Calculated properties

crystal & system & theory & remark & result \\
\hline
α-cristobalite SiO2(101) with a single-silanol density of 4.9 nm⁻² & band of the O-H stretch of weakly hydrogen-bonded OH bonded to Si (one mode per cell) at the reacting site after the step O-H* + SiH3(NiPr2) → O-SiH3* + HNiPr2, simulation cell of 1.6 nm² & r2SCAN+rVV10 & not checked against measurements; the product may have lower forms & integrated IR absorption intensity per cell, polarised along the surface normal 2.1 km/mol \\
clean Si(001)-2×1 & band of the rock of PH2 bonded to Ge (one mode per cell) at the reacting site after the step PH3(g) → PH2* + H* (at the two atoms of one dimer (bare Ge and bare Ge)), 2.4 nm² cell & GGA-PBEsol & not checked against measurements; the product may have lower forms; rough, from few k-points & in-plane infrared intensity I_x + I_y per cell 70 km/mol \\
amorphous Si3N4 with 4.3 NH2 and 4.3 NH per nm² & band of the Si-N stretch of NH2 bonded to Si (mixed with the motion of the slab's own bonds; wag of NH2 bonded to Si; 6 modes per cell), 1.2 nm² cell & rev-vdW-DF2 & not checked against measurements; one small patch, and a learned potential made the glass & integrated IR absorption intensity per cell, polarised along the surface normal 130 km/mol \\
hydroxylated α-Al2O3(0001) with a bridging OH density of 15.3 nm⁻² & band of the O-H stretch of OH bonded to two Al (the lower in wavenumber of 2 such; one mode per cell) at the reacting site before the step O-H* + O-HfCl3* → (O)2HfCl2* + HCl (earlier: HfCl4 binds at O-H and loses Cl as HCl), simulation cell of 1.4 nm² & GGA-PBEsol & not checked against measurements & integrated IR absorption intensity per cell, polarised along the surface normal 9.2 km/mol \\